Simulation summary

Sr₆ZnBi₂ (space group P-62m, hexagonal) by HSE -> density of states within about 0.2 eV of the Fermi level 0.470 states/eV per atom
SrRhCoSi₂ (space group I-4m2, tetragonal), Sn incorporated on the Si sublattice, site fraction 1/10 by HSE -> density of states within about 0.4 eV of the Fermi level 0.237 states/eV per atom
FrNa₂Bi (space group Pmmn, orthorhombic) by HSE (remark: doubtful: the gap is so narrow that the bands may be crossed or inverted) -> calculated smallest direct gap 0.191 eV
NbW₃Se₇Te (space group P3m1, trigonal), neutral vacant W site (site 2 of 3), 48-atom supercell, referenced to the pure elements by HSE (remark: doubtful: it includes the strain energy of another functional's geometry) -> defect formation energy 3.71 eV
TiRuRhZn, (110)-oriented slab, thickness ≈ 9 Å, Ir substituted for the outermost Rh by HISS+SOC -> density of states within about 0.2 eV of the Fermi level 0.416 states/eV per atom
Ba₂CuO₃ (space group Immm, orthorhombic), Br incorporated on the O sublattice (next to 2 Cu), site fraction 1/15 by vdW-DF -> density of states within about 0.4 eV of the Fermi level 0.111 states/eV per atom
MgHf4TiNi6 (space group Imm2) by r²SCAN -> volume 15.1 Å³ per atom
Rb2ZrCl6 (space group I4/m) by GGA-PBEsol -> bulk modulus 10 GPa
CrFeSb₄ (space group P2/m, monoclinic) by PBEsol+SOC -> density of states within about 0.2 eV of the Fermi level 0.562 states/eV per atom, largest spin moment on one atom 2.881 μB, largest orbital moment on one atom, in size 0.026 μB
GeSi₂ (space group I4₁/amd, tetragonal) by DFT-LDA -> calculated widest gap near the Fermi level 0.380 eV, calculated gap between filled and empty levels 0.380 eV
(110) IrNi₃B₂ surface (space group C2/m, monoclinic), 10.1 Å thick by r2SCAN+rVV10 -> calculated band gap 0.00 eV
Sn₃Se₄, Ga incorporated on the Sn sublattice (site 1 of 2) in a sheet, site fraction 1/12 by HSE (remark: doubtful: the cells may differ in a second way, such as a distortion that only some of them made, so their differences needn't come from the stated change) -> work function 5.56 eV
InGaSeS (space group Ima2, orthorhombic) by PET-OMat-S (machine-learned potential) -> volume 25.6 Å³ per atom
AlN (aluminium nitride) (space group F-43m, cubic) by HSE -> calculated band gap 4.55 eV [lab value: band gap 5.34 eV (zincblende)]
CuGa2AsS2 (space group I-4m2), Zn substituting for Ga, 1 in 10 by WC -> calculated widest gap near the Fermi level 0.330 eV, calculated gap between filled and empty levels 0.000 eV
CdAt₂ (space group R-3m, rhombohedral) by HSE06+D3 -> calculated smallest direct gap 2.241 eV, hole mass (harmonic mean over directions) 0.634 m_e